## monoclinic Al7BN8 (Cm)
HSE results
formation energy from the elements: -1.4 eV/atom

## orthorhombic N6WZr3 (Cmc2_1)
r²SCAN results
formation energy from the elements: -1.4 eV/atom

## tetragonal K2O7V2Zn (P-42_1m)
r2SCAN+rVV10 results
formation energy from the elements: -2.4 eV/atom

## Pt3S2 (Immm)
r2SCAN+rVV10 results
formation energy from the elements: -0.2 eV/atom

## rhombohedral La3Mg2N4 (R-3m)
GGA-PBEsol results
formation energy from the elements: -1.1 eV/atom

## tetragonal Ba7O16 (I4/mmm)
r2SCAN+rVV10 results
formation energy from the elements: -1.9 eV/atom

## hexagonal CaNi2Th2 (P-6m2)
r²SCAN results
formation energy from the elements: -0.2 eV/atom

## triclinic BaBr3Cl11W6 (P1)
r²SCAN results
formation energy from the elements: -1.2 eV/atom